DFT results

CH3CHOH on Mo(110) with 10.7 preadsorbed F atoms per nm², slab area 1.12 × 10⁻¹⁴ cm² per cell
functional: rev-vdW-DF2
remark: the layer rearranges into a higher form than its reference, and a lower one may exist; the layer has a lower arrangement that the search missed
O-H bond length within the adsorbate: 0.98 Å

MoO(NH)(OH) adsorbed on Mo/N-terminated β-Mo2N(001)
functional: rev-vdW-DF2
O-H bond length within the adsorbate: 0.97 Å